1. amorphous SiO$_{2}$ with 4.1 OH groups/nm², O atom (in C5H13O2Si; bonded to C and Si; accepting an H bond from O; one of 2 alike) of the adsorbed product of the step O-H* + Si(nPr)(OMe)3 → O-Si(nPr)(OMe)2* + MeOH, adsorbed at an areal density of 0.69/nm²: r2SCAN on r2SCAN+rVV10 geometries (remark: one small patch, and a learned potential made the glass; the surface is metastable, as it has a lower form; the product may have lower forms) ground-state partial charge on O from Bader analysis -1.40 e, Bader charge of O with the core hole (hole charge included) -0.79 e, Bader electron gain ΔN of the adsorbate in response to core ionization (overestimates the transferred charge) 0.10